the reaction HCOOH* → CHOH* + O* on Rh(211) precovered with 5.6 Cl per nm² (1.07 nm² cell) was studied in rev-vdW-DF2 (remark: this method missed its lab check on clean surfaces' barriers; the barrier may be too high, as the path starts above the reactants' lowest state), where its barrier height from the adsorbed reactant to the transition state equals 1.60 eV, its reverse activation barrier from the separately adsorbed products equals 0.86 eV, its TS energy vs. gas-phase reactant equals 1.03 eV and its coverage-induced shift of the transition-state energy from its clean-surface value, both relative to the gas phase equals 1.13 eV.
the reaction Ru(Me-amd)2(CO)2* → Ru(Me-amd)(CO)2* + Me-amd* on Al-terminated RuAl(100) precovered with 1.9 CH3CH(CH2)CH3 per nm² (1.61 nm² cell, Me-amd: N,N'-dimethylacetamidinate) was studied in optB88-vdW//rev-vdW-DF2 (remark: the same calculation in rev-vdW-DF2 missed its lab check on clean surfaces' barriers; the barrier may be far too high, as the path may not begin at the reactant's lowest pose; DFT didn't follow the whole path), where its barrier height from the adsorbed reactant to the transition state equals 0.91 eV and its TS energy vs. gas-phase reactant equals -2.01 eV.
Within optB88-vdW//rev-vdW-DF2, Al(CH₃CH(CH₂)CH₃)2(C5H5)_ads → Al(CH₃CH(CH₂)CH₃)(C5H5)_ads + CH₃CH(CH₂)CH₃_ads on the Al-terminated NiAl (100) surface (remark: the same calculation in rev-vdW-DF2 missed its lab check; a bond is so stretched that an adsorbate may be little more than its pieces; an adsorbate's ring lies on the surface, and has nearly left its metal) is found to have a barrier height from the adsorbed reactant to the transition state of 0.83 eV.
Within r²SCAN+rVV10//rev-vdW-DF2, the reaction Al(CH3CH(CH2)CH3)(acac)* → Al(CH3CH(CH2)CH3)* + acac* on Al-terminated Ni2Al3(10-11) (acac: acetylacetonate) (remark: the same calculation in rev-vdW-DF2 missed its lab check) is found to have a barrier height from the adsorbed reactant to the transition state of 1.54 eV.
the reaction Pt(CH3)3(Cp)* → Pt(cyclo[CCHCHCHCH])(CH3)3* + H* on Si-terminated PtSi(011) (axes b < a < c) precovered with 3.8 CH3 per nm² (1.58 nm² cell) was studied in rev-vdW-DF2 (remark: this method missed its lab check on clean surfaces' barriers), where its barrier height from the adsorbed reactant to the transition state equals 1.10 eV and its TS energy vs. gas-phase reactant equals -0.47 eV.
Within RPBE//rev-vdW-DF2, the reaction Hf(CpH)* → Hf* + CpH* on Hf/N-terminated HfN(100) (remark: DFT didn't follow the whole path) is found to have a barrier height from the adsorbed reactant to the transition state of 2.66 eV.
the reaction Si₂H₆* → SiH₃SiH₂* + H* on Si-terminated tetragonal WSi₂(112) precovered with 9.6 CO per nm² (1.24 nm² surface supercell) was studied in optB88-vdW//rev-vdW-DF2 (remark: the same calculation in rev-vdW-DF2 missed its lab check on clean surfaces' barriers; the surface itself rearranges; the layer rearranges into a lower form than its reference; an adsorbed state may be short-lived; the layer has a lower arrangement that the search missed; counts from the reactant's rearranged layer; the search may have missed a lower arrangement of the layer; may include a further rebuilding of the surface; the layer is metastable; the top lies below the separated reactants or products), where its barrier height from the adsorbed reactant to the transition state equals 0.99 eV.
Within optB88-vdW//rev-vdW-DF2, the surface reaction Ru(dmpd)2* -> Ru(CH₃C(CH₂)CHC(CH₂)CH₂)(dmpd)* + H* over the (101̄5) facet of Ru precovered with 5.9 NH per nm² (1.69 nm² cell, dmpd: 2,4-dimethylpentadienyl) (remark: the same calculation in rev-vdW-DF2 missed its lab check on clean surfaces' barriers; the layer rearranges into a higher form than its reference, and a lower one may exist; the search may have missed a lower arrangement of the layer) is found to have a barrier height from the adsorbed reactant to the transition state of 0.58 eV, a TS energy vs. gas-phase reactant of -1.14 eV and a coverage-induced shift of the transition-state energy from its clean-surface value, both relative to the gas phase of 2.58 eV.
Within r²SCAN+rVV10//rev-vdW-DF2, the elementary step CC(O)CCHO* + * → CC(O)CCO* + H* on Ir(100) (remark: the same calculation in rev-vdW-DF2 missed its lab check) is found to have a barrier height from the adsorbed reactant to the transition state of 1.15 eV.
Within optB88-vdW//rev-vdW-DF2, Cl transfer from adsorbed SiCl₃CH₃ to the Si/Ti-terminated C54-TiSi₂(131) surface (unit cell with a < b < c) to give SiCl₂CH₃* and Cl* (remark: the same calculation in rev-vdW-DF2 missed its lab check) is found to have a barrier height from the adsorbed reactant to the transition state of 0.26 eV and a TS energy vs. gas-phase reactant of -0.78 eV.
the splitting of surface-bound CH₄ into surface-bound CH₃ and H on the Al/Co-terminated (110) face of CoAl already carrying 6.6 Al(CH₃) adsorbates per square nanometer (0.91 nm² surface supercell) was studied in r²SCAN+rVV10//rev-vdW-DF2 (remark: the same calculation in rev-vdW-DF2 missed its lab check on clean surfaces' barriers; the barrier may be too high, as the path starts above the reactants' lowest state; the slab's lower magnetic state isn't used), where its barrier height from the adsorbed reactant to the transition state equals 1.09 eV, its TS energy vs. gas-phase reactant equals 0.99 eV and its coverage-induced shift of the transition-state energy from its clean-surface value, both relative to the gas phase equals 0.60 eV.
the dissociation step Al(CH₃)₃(ad) → Al(CH₃)₂(ad) + CH₃(ad) on Mo(321) precovered with 7.2 × 10¹⁴ CH₃/cm² (1.11 nm² surface supercell) was studied in r²SCAN+rVV10//rev-vdW-DF2 (remark: the same calculation in rev-vdW-DF2 missed its lab check on clean surfaces' barriers; it may split as it lands; the saddle has no imaginary mode on a rigid slab; the layer rearranges into a higher form than its reference, and a lower one may exist; the search may have missed a lower arrangement of the layer), where its barrier height from the adsorbed reactant to the transition state equals 0.71 eV.
Within rev-vdW-DF2, SiHN(C(CH₃)(NCH₃))(CH₃)* → Me-amd* + SiH* on the Co/Si-terminated CoSi₂(110) surface (Me-amd: N,N'-dimethylacetamidinate) (remark: this method missed its lab check; the barrier may be too low, as DFT didn't follow the whole path; an earlier saddle may be higher) is found to have a barrier height from the adsorbed reactant to the transition state of 0.31 eV.
the reaction Al(hfac)I* → AlI* + hfac* on Al/Cu-terminated θ-CuAl2(101) (hfac: hexafluoroacetylacetonate) was studied in optB88-vdW//rev-vdW-DF2 (remark: the same calculation in rev-vdW-DF2 missed its lab check; the surface itself rearranges), where its barrier height from the adsorbed reactant to the transition state equals 1.47 eV.
bond cleavage in adsorbed MoOCl₄ yielding MoCl₄* + O* on the Mo/Si termination of tetragonal MoSi₂(110) was studied in RPBE//rev-vdW-DF2 (remark: it probably has a faster way to split), where its barrier height from the adsorbed reactant to the transition state equals 0.80 eV and its TS energy vs. gas-phase reactant equals -2.24 eV.
Within r²SCAN+rVV10//rev-vdW-DF2, CH₃CH₂CH₂N(CH₃)CH₃* → CH₃CHCH₂N(CH₃)CH₃* + H* on the Ni/Si-terminated NiSi(010) surface (lattice parameters b < a < c) (remark: the same calculation in rev-vdW-DF2 missed its lab check) is found to have a barrier height from the adsorbed reactant to the transition state of 0.95 eV and a TS energy vs. gas-phase reactant of -0.57 eV.